DFT results

[learned potential, on a structure that it relaxed and DFT didn't] NdNi2Sn2 (P4/nmm), (001) surface: adsorption energy of H by a learned potential, which relaxed the structure = -0.08 eV, adsorption energy of CH3 by a learned potential, which relaxed the structure = 0.62 eV, adsorption energy of H less that of CH3 by a learned potential, which relaxed the structure = -0.70 eV
[learned potential, on a structure that it relaxed and DFT didn't] TiCoAs (Pnma, No. 62), (210) surface plane: adsorption energy of H by a learned potential, which relaxed the structure = -0.95 eV, adsorption energy of N by a learned potential, which relaxed the structure = -0.45 eV, adsorption energy of H less that of N by a learned potential, which relaxed the structure = -0.50 eV
[PET-MAD, on a structure that it relaxed and DFT didn't] FeCoSi2 (P2_1, No. 4), (100) surface plane: adsorption energy of H by a learned potential, which relaxed the structure = -0.22 eV, adsorption energy of S by a learned potential, which relaxed the structure = -1.27 eV, adsorption energy of H less that of S by a learned potential, which relaxed the structure = 1.05 eV
[PET-MAD, on a structure that it relaxed and DFT didn't] LiRuGe (Cmcm, No. 63), (010) surface plane: adsorption energy of H by a learned potential, which relaxed the structure = -0.03 eV
[learned potential, on a structure that it relaxed and DFT didn't] V2RhIr (Amm2), (011) surface: adsorption energy of H by a learned potential, which relaxed the structure = -0.71 eV, adsorption energy of N by a learned potential, which relaxed the structure = -1.70 eV, adsorption energy of H less that of N by a learned potential, which relaxed the structure = 0.99 eV
[learned potential, on a structure that it relaxed and DFT didn't] TiP4 (C2/c), (110) surface: adsorption energy of H by a learned potential, which relaxed the structure = -0.24 eV, adsorption energy of OH by a learned potential, which relaxed the structure = -0.06 eV, adsorption energy of H less that of OH by a learned potential, which relaxed the structure = -0.18 eV
[learned potential, on a structure that it relaxed and DFT didn't] Mg6TlIn2 (P-62m, No. 189), (11-21) surface plane: adsorption energy of H by a learned potential, which relaxed the structure = -0.27 eV, adsorption energy of CH3 by a learned potential, which relaxed the structure = 0.52 eV, adsorption energy of H less that of CH3 by a learned potential, which relaxed the structure = -0.79 eV
[learned potential, on a structure that it relaxed and DFT didn't] RhGa3 (Cmcm, No. 63), (010) surface plane: adsorption energy of H by a learned potential, which relaxed the structure = -0.25 eV, adsorption energy of O by a learned potential, which relaxed the structure = 0.09 eV, adsorption energy of H less that of O by a learned potential, which relaxed the structure = -0.33 eV
[learned potential, on a structure that it relaxed and DFT didn't] Zr2Cu4As5 (I4/mmm, No. 139), (116) surface plane: adsorption energy of H by a learned potential, which relaxed the structure = -0.53 eV, adsorption energy of CH3 by a learned potential, which relaxed the structure = 0.32 eV, adsorption energy of H less that of CH3 by a learned potential, which relaxed the structure = -0.86 eV
[PET-MAD, on a structure that it relaxed and DFT didn't] HfVAs (I4/mmm, No. 139), (001) surface plane: adsorption energy of H by a learned potential, which relaxed the structure = -0.07 eV
[learned potential, on a structure that it relaxed and DFT didn't] Pd5CdP (P4/mmm, No. 123), (001) surface plane: adsorption energy of H by a learned potential, which relaxed the structure = -0.38 eV
[PET-MAD, on a structure that it relaxed and DFT didn't] Ni6Ge2Si (P-62m), (11-21) surface: adsorption energy of H by a learned potential, which relaxed the structure = -0.85 eV, adsorption energy of CH3 by a learned potential, which relaxed the structure = 0.07 eV, adsorption energy of H less that of CH3 by a learned potential, which relaxed the structure = -0.91 eV